MgCd4S3Se2 (Cm), Hg substituting for Cd (site 4 of 4), 1 in 16 by r²SCAN+rVV10 => substitution energy 1.15 eV
InTi4GeN2 (#187), point defect S_N, 1 of 8 replaced by HSE06 (remark: doubtful: it includes the strain energy of another functional's geometry) => substitution energy 2.35 eV
hexagonal palladium monotelluride, point defect Li_Pd, 1 of 16 replaced by PBEsol => substitution energy -0.75 eV
BiInAg4 (#216), point defect Mg_In, 1 of 4 replaced by PBEsol (remark: doubtful) => substitution energy -0.39 eV
Sc8Si3Te4Se (#166), point defect W_Sc (next to 3 Si and 3 Te), 1 of 16 replaced by PET-OMat-S (machine-learned potential) => substitution energy 3.16 eV
AlZnCuSc (#216), point defect Y_Sc, 1 of 8 replaced by r²SCAN (remark: doubtful: it includes the strain energy of another functional's geometry) => substitution energy 0.22 eV
TaN (P-62m), H substituting for N, 1 in 18 by r²SCAN => substitution energy 3.96 eV
NiSi2 (Fm-3m), Cu substituting for Si, 1 in 32 by HSE06 => substitution energy -0.78 eV
Ga7Te10 (#155), point defect Co_Te (site 2 of 5), 1 of 20 replaced by PBEsol => substitution energy 1.88 eV
GaRh2BaAs (#107), point defect Al_Ga, 1 of 5 replaced by r²SCAN+SOC => substitution energy 0.02 eV
RuBaO4 (#14), point defect N_O (site 4 of 4), 1 of 16 replaced by HSE06 => substitution energy 3.11 eV
Al4In2N5As (#156), point defect Ga_In (site 1 of 2), 1 of 6 replaced by r²SCAN => substitution energy -1.33 eV
Zr3Hf4N8 (#12), point defect W_Zr (site 2 of 2), 1 of 6 replaced by N12 (remark: doubtful: it includes the strain energy of another functional's geometry) => substitution energy 3.46 eV
Ir2Gd (#227), point defect Zr_Gd, 1 of 8 replaced by HSE06 => substitution energy 0.26 eV
CaBa2S3 (#164), point defect Na_Ba, 1 of 8 replaced by HSE06 (remark: doubtful: it includes the strain energy of another functional's geometry) => substitution energy 4.38 eV
AlFe5 (#12), point defect Mn_Fe (next to 8 Fe), 1 of 20 replaced by PBEsol => substitution energy 0.27 eV